With r²SCAN, we obtain for NbW2Mo(110) surface (Fm-3m) (d_slab = 6.7 Å) a computed band gap of 0.00 eV.